Calculated properties

Formula & Symmetry & Method & Shear modulus [GPa] & Young's modulus [GPa] & Negative ratio of transverse to axial strain & Density [g cm⁻³] & K [GPa] & Universal anisotropy index (5G_V/G$_R$ + K$_V$/K$_R$ − 6) \\
\hline
Al2MoO6 & P42/mnm & r2SCAN & 136 & 341 & 0.26 & 4.73 & 232 & 1.1 \\
hexagonal PrPdSb & P6$_3$/mmc, #194 & r2SCAN & 35.5 & 93.9 & 0.32 & 8.22 & 83.9 & 0.24 \\